DFT results

At the HSE06-D3(BJ)//r2SCAN+rVV10 level, the etch step (*Si)SiI3 + HCl(g) → *SiH + SiI3Cl(g) (HCl breaking the last Si-Si back bond) on Si(111):H (1 H per top Si) (computational cell spanning 1.15 nm² in the surface plane) (remark: r2SCAN+rVV10 missed its lab check on barriers; a lower path may exist) shows an activation barrier (from the adsorbed state) of 2.50 eV, a transition-state energy (relative to the separated reactants) of 2.23 eV, a reverse barrier (from the adsorbed products) of 2.77 eV and an overall barrier (largest rise from any state to a later one, desorption included) of 2.50 eV.
According to rev-vdW-DF2//r2SCAN+rVV10, the reaction O-H* + Ru(EtCp)2 → O-Ru(EtCp)* + EtCpH (Ru(EtCp)2 = bis(ethylcyclopentadienyl)ruthenium) on hydroxylated monoclinic ZrO2(-111), with 4.5 bridging OH per nm² (1.33 nm² cell) (remark: r2SCAN+rVV10 missed its lab check on barriers) has an activation barrier (from the adsorbed state) of 1.76 eV and a transition-state energy (relative to the separated reactants) of 0.89 eV.